Computed values

## cubic In₂O₃, lithium dopant on an indium site, charge -1, spin 1/2, on the In site with 6 O at a mean 2.19 Å, about C1 symmetry, nucleus: O with 3 In at 2.17 to 2.28 Å, with the most spin
DD-PBE0 on HSE06 geometries results
remark: this charge is never the stable one
¹⁷O hyperfine coupling (Axx + Ayy + Azz)/3: -47.4 MHz
¹⁷O axial hyperfine parameter b with A∥ = a + 2b: -127 MHz
oxygen-17 quadrupole coupling constant (QCC): -13.1 MHz
net unpaired spin inside the atomic Voronoi polyhedron: 0.852 electrons

## TiN [Fm-3m], step edge parallel to [011] between (100) terraces, stepped (3 -1 1) surface, 4.5 Å terraces separated by unreconstructed monolayer-high steps, edge termination favored by PBEsol at the middle of the chemical potential range, least coordinated site N with 3 neighbors, 0.5 N atoms per period above the bulk-plus-terrace count
GGA-PBEsol results
remark: the same calculation in r2SCAN+rVV10 missed its lab check
ledge energy per edge period with μ at the mean of its pure-element bounds: 1176 meV
formation energy per unit length of step edge (chemical potentials centered between the pure-element bounds): 395.0 meV/Å
step formation energy per period in the Ti-rich limit (μ_Ti of pure Ti): 2148 meV
step formation energy per period in the N-rich limit (μ_N of pure N): 204 meV

## Si [Fd-3m], tensile axis ∥ [210], all other σij = 0
r²SCAN results
transverse strain ε⊥ orthogonal to [001] and the load under an applied tensile strain of 15%: -1.0 %
transverse strain ε⊥ orthogonal to [001] and the load under an applied tensile strain of 17.5%: -1.0 %
transverse strain ε⊥ orthogonal to [001] and the load under an applied tensile strain of 20%: -0.9 %
transverse strain ε⊥ orthogonal to [001] and the load under an applied tensile strain of 22.5%: -0.9 %
transverse strain ε⊥ orthogonal to [001] and the load under an applied tensile strain of 25%: -1.0 %

## Sr-doped polar orthorhombic HfO₂ (Pca2₁) with Sr on 3.12% of cation sites and charge-compensating vacancies on 1.56% of O sites, Hf₃₁SrO₆₃ SQS (one configuration), (111) film strained biaxially by -2%, collective polarization reversal with role reversal of polar and spacer layers
r2SCAN+rVV10 results
remark: not checked against measurements
ferroelectric switching barrier: 66.8 meV per formula unit
energy of the polarization-reversed state with respect to the starting state, for a fixed dopant arrangement: 34.7 meV per formula unit
c-axis spontaneous polarization, half the polarization change on switching: 52.7 μC/cm²
out-of-plane Ps: 31.4 μC/cm²

## clean Ru(0001) surface, dicarbonyl(cyclopentadienyl)(ethyl)ruthenium adsorbed on a full inhibitor layer of butanethiol (bound by BuSH → C4H9S* + ½ H2; 5.7 per nm²), simulation cell cross-section 1.57 nm²
r2SCAN+rVV10 results
remark: not checked against measurements
non-dissociative adsorption energy (negative if bound): -0.41 eV

## isolated N⁰–Cs⁰ atom pair, most stable electronic state found, E = 0 for the dissociated atoms
scalar-relativistic ωB97M-V results
remark: not checked against measurements
interaction potential at an internuclear distance of 1.1 Å: 42.11 eV
interaction potential at an internuclear distance of 1.2 Å: 25.14 eV
interaction potential at an internuclear distance of 1.3 Å: 14.77 eV
interaction potential at an internuclear distance of 1.4 Å: 8.527 eV
interaction potential at an internuclear distance of 1.5 Å: 4.809 eV
interaction potential at an internuclear distance of 1.6 Å: 2.619 eV

## the gas-phase dissociative ionization e⁻ + SnF2 → SnF + F⁺ + 2 e⁻
r2SCAN-D4//ωB97X-D3(BJ) results
remark: not checked against measurements
thermochemical threshold at 0 K: 22.78 eV

## the gas-phase ligand exchange TiI4 + SiH2Cl2 → TiHI3 + SiHCl2I
transition-state theory with Eckart tunneling on ωB97M-V//ωB97X-D3(BJ) results
remark: not checked against measurements
log10 of the reaction efficiency k/k_coll at 100 °C in the high-pressure limit: -21.3
log10 of the reaction efficiency k/k_coll at 200 °C in the high-pressure limit: -17.9
log10 of the reaction efficiency k/k_coll at 300 °C in the high-pressure limit: -15.7
log10 of the reaction efficiency k/k_coll at 400 °C in the high-pressure limit: -14.1

## *CH₃CH₂CH₂C → *CH₃CH₂CHC + *H on NbSi₂(10-12) (Si-terminated)
optB88-vdW//rev-vdW-DF2 results
remark: not checked against measurements
reaction energy for separately adsorbed reactants and products: -0.01 eV

## isolated Al⁰–Cr⁰ atom pair, lowest-lying state found, unrestricted orbitals
scalar-relativistic MP2 results
remark: unlike r2SCAN's
difference between the numbers of majority- and minority-spin electrons at 0.3 Å: 3
difference between the numbers of majority- and minority-spin electrons at 1 Å: 1
difference between the numbers of majority- and minority-spin electrons at 1.5 Å: 1
difference between the numbers of majority- and minority-spin electrons at 1.6 Å: 5
difference between the numbers of majority- and minority-spin electrons at 2.2 Å: 7

## reaction SiHOH* → SiOH* + H* on Ru/Si-terminated CsCl-type RuSi(110)
harmonic transition-state theory on RPBE//rev-vdW-DF2 results
log10(kf/s⁻¹) at 200 °C: 6.8
log10(kf/s⁻¹) at 300 °C: 7.9
log10(kf/s⁻¹) at 400 °C: 8.7
log10(k_rev/s⁻¹) at 300 °C, per site at unit coverages: 7.0

## amorphous InGaZnO4, In atom (bonded to 6 O; 3.78 Å from the defect) at interstitial H (charge -1; as a hydroxyl; nearest metals Ga at 2.4 Å, Ga at 2.5 Å, Zn at 2.8 Å, Ga at 2.9 Å and Ga at 3.1 Å)
r²SCAN results
remark: not checked against measurements; a learned potential made the glass; metals trap two of the electrons, and in HSE06 such forms are almost never as stable as charge +1; without the cell's charged background, about 0.2 eV higher per unit of positive charge; with the core hole its sign may differ
initial-state indium 1s core-electron binding energy minus its mean value in the film without defects: 0.12 eV
In 1s BE shift (initial state only, same atom, defective minus pristine): 0.07 eV

## Ir [Fm-3m], unsupported Ø 0.92 nm nanowire with [111] axial orientation, made, 31 atoms/cell
r²SCAN results
fractional coordination loss 1 − ⟨Z⟩/Z_bulk of the ideal cut (neighbors within 3.27 Å): 29 %
fraction of atoms with CN < CN_bulk in the ideal bulk-truncated structure: 77 %

## bond scission of adsorbed CH₃N(CH₃)CHO that gives CH₃N(CH)CH₃* and O* on copper (111)
rev-vdW-DF2 results
remark: this method missed its lab check
intrinsic activation energy of the surface step, from the adsorbed reactant: 1.74 eV
transition-state energy relative to the gas-phase reactant: 1.10 eV

## monoclinic ZrO₂ [P2₁/c], carbon dopant on an oxygen site, charge -2, on the O site with 4 Zr at 2.15 to 2.27 Å, atom: C with 4 Zr at 2.12 to 2.17 Å and 3 O at 2.64 to 2.73 Å, part of the defect
HSE06 ΔSCF on r2SCAN geometries results
remark: such values missed their lab check
ΔEB(C 1s) relative to C_i (q = +4): -12.50 eV

## H-covered Si(001)-2×1, with one As atom just under the site, reaction H* + H* → H2(g) (recombinative desorption) at neighbouring atoms of two dimers in one row (Si-H and Si-H), 2.36 nm² cell
r2SCAN+rVV10 results
zero-point energy correction to the activation energy: -0.13 eV
ZPE contribution to the reaction energy, taken to the separated products: -0.15 eV

## isolated Sc⁰–As⁰ atom pair, most stable electronic state found, E = 0 for the dissociated atoms
scalar-relativistic CCSD(T) results
remark: not checked against measurements
interaction potential at an internuclear distance of 0.25 Å: 7595.9 eV
interaction potential at an internuclear distance of 0.3 Å: 4933.0 eV
interaction potential at an internuclear distance of 0.35 Å: 3392.4 eV
interaction potential at an internuclear distance of 0.4 Å: 2434.0 eV
interaction potential at an internuclear distance of 0.45 Å: 1725.2 eV
interaction potential at an internuclear distance of 0.5 Å: 1231.6 eV

## beta-Ga2O3 [C2/m], Al migration by the interstitial mechanism, path: the lowest for long-range travel along one line, charge +3
GGA-PBEsol results
remark: a rival form or path lies close; not checked against measurements
lowest eigenvalue of the saddle-point elastic dipole tensor relative to the orientation-averaged ground state (positive for lattice expansion): -9.4 eV
ΔP2 (ΔP1 ≤ ΔP2 ≤ ΔP3), principal values of the saddle-point elastic dipole minus the orientation-averaged ground-state dipole, positive = expansive: 2.5 eV
max. principal value of the migration dipole tensor, transition state minus orientational average of the ground state (> 0 for expansion): 6.6 eV

## AlRu [Pm-3m], shear plane (001), shear direction [100], remaining stresses zero
GGA-PBEsol results
shear component of the Cauchy stress at an imposed shear strain of 1.4%: 1.88 GPa
shear component of the Cauchy stress at an imposed shear strain of 3.5%: 4.70 GPa
shear component of the Cauchy stress at an imposed shear strain of 7%: 9.25 GPa
shear component of the Cauchy stress at an imposed shear strain of 10.5%: 13.4 GPa
shear component of the Cauchy stress at an imposed shear strain of 14%: 17.0 GPa

## gaseous W(OH)2⁻, quartet, anion of: dihydroxotungsten
ωB97M-V//ωB97X-D3(BJ) results
remark: the doublet is spin-contaminated, so the true gap may differ much
electronic energy of the doublet relative to the quartet: 0.47 eV

## 2H-MoTe₂ [P6₃/mmc], chlorine dopant on a tellurium site
r2SCAN+rVV10 with HSE06 band edges results
remark: a further charge may be stable; this method missed its lab check
upper limit of the stable charge-state range: 1 e
lowest thermodynamically stable charge state: 0.00 e

## α-GaN, titanium dopant on a gallium site, lowest-energy configuration for each charge state
DD-r2SCAN results
remark: not checked against measurements
(0/+) CTL above the VBM: 3.17 eV
pressure dependence of the (+1/0) level above EV, d(ET − EV)/dP: 11 meV/GPa
pressure dependence of the (+1/0) level depth below EC, d(EC − ET)/dP: 27 meV/GPa

## tetragonal (P42/nmc) ZrO2 with Sc on 3.12% of the cation sites and Nb on 3.12% of the cation sites, stress-free, one quasi-random Zr30ScNbO64 cell
r2SCAN+rVV10 results
CN_eff(O): 3.3
mean bond distance of O to its bonded neighbours: 2.146 Å

## reaction MoO2Cl2(g) + H2(g) → Mo(s) + O2(g) + 2 HCl(g)
ωB97M(2) with measured sublimation enthalpies results
remark: the same calculation in ωB97M-V missed its lab check
reaction enthalpy ΔH at T = 298 K: 4.72 eV